* α-FeNaO2, (11-20) face, 7.6 Å film: r2SCAN meta-GGA (remark: not the ground state) largest on-site spin moment 3.927 μB
* monoclinic FeMnB8 (space group P2/m, #10): DFT-LDA largest on-site spin moment 0.478 μB
* tetragonal VLi6Br8 (space group I4/mmm, #139): SCAN largest on-site spin moment 2.633 μB
* spinel Rh2MnO4: DFT (PBEsol) largest on-site spin moment 4.162 μB